Calculated properties

Formula	Space group	Case	Method	Result	observed
C$_{22}$H$_{24}$S$_{2}$	No. 2	pressurized to 1 GPa	r2SCAN+D3(BJ)	calculated smallest direct gap 2.709 eV	-
Bi$_{2}$Ag$_{2}$Pb$_{2}$Se$_{3}$S$_{3}$	No. 6	-	M05	calculated smallest direct gap 2.367 eV	-
scandium oxide	No. 61	ε$_{biax}$ = +3.6% in the (100) plane	evGW0@r2SCAN	calculated smallest direct gap 6.516 eV	unstrained Sc2O3 (cubic, Ia-3): band gap = 6.0 eV
CBrN	No. 160	-	DFT (LDA)	calculated smallest direct gap 4.836 eV	-
C23H12F3NO6Se4	P-1	on the lattice of C23H12F3NO6S4	HSE06+D3(BJ)	calculated smallest direct gap 1.820 eV; hole conductivity effective mass (directional harmonic mean) 2.808 m_0	-
AlIn$_{5}$P$_{5}$As	No. 156	in the In$_{5}$AlP$_{5}$Sb lattice	hybrid DFT (HSE06)	calculated smallest direct gap 1.032 eV	-
PbGeAl$_{2}$F$_{10}$	No. 5	in the PbGeGa$_{2}$F$_{10}$ lattice	hybrid DFT (HSE06)	calculated smallest direct gap 6.449 eV	-
PbAgSeF	No. 129	ε$_{biax}$ = -1% in the (001) plane	hybrid DFT (HSE06)	calculated smallest direct gap 2.394 eV; total energy per atom referenced to zero strain 1.300 meV/atom; average in-plane stress (tensile positive) -0.917 GPa	-
Al$_{5}$Ga$_{2}$Sb$_{7}$	No. 160	ε$_{biax}$ = +2% in the (0001) plane	hybrid DFT (HSE06)	calculated smallest direct gap 0.847 eV	-
sodium hydrogen selenide	No. 11	under +0.75% shear between [001] and [010]	HISS	calculated smallest direct gap 4.021 eV; hole conductivity effective mass (directional harmonic mean) 0.698 m_0; total energy per atom referenced to zero strain 0.020 meV/atom; shear component of the stress tensor 0.046 GPa	-
AgAuZnSiS4	I-4	+2% biaxial strain in the (001) plane	B1WC	calculated smallest direct gap 1.766 eV	-
Cs2Hg2Br2I3Cl	Pm	-	evGW0@r2SCAN	calculated smallest direct gap 4.302 eV	-